Simulation summary

PBE predicts that CsKPdBr4 (No. 47) (remark: doubtful) has a hole effective mass mh* harmonically averaged over directions of 3.415 mₑ.